Computed values

formula; case; functional; remark; result
amorphous SiO2 with 4.1 OH per nm²; "MoO2Cl2 adsorbed on a full inhibitor layer of CF3COOH (bound by CF3COOH + OH* → C2O2F3* + H2O; 3.4 per nm²), 1.45 nm² cell"; transition-state theory on r2SCAN+rVV10; "not checked against measurements; one patch of a glass that a learned potential made; the slab has a lower form; with estimated vibrations"; log10 of the rate coefficient for molecular desorption in s⁻¹ at 250 °C 12.7
clean (0001) surface of ruthenium; "HfCl4 adsorbed on a full inhibitor layer of butylphosphonic acid (bound by BuPO3H2 → PC4H10O3* + ½ H2; 5.7 per nm²), less one molecule per cell,, 1.57 nm² cell"; transition-state theory on optB88-vdW//r2SCAN+rVV10; "not checked against measurements; the reference layer relaxed to a lower form; with estimated vibrations"; "log10 of the rate coefficient for molecular desorption in s⁻¹ at 150 °C 12.1; log10 of the rate coefficient for molecular desorption in s⁻¹ at 250 °C 13.0"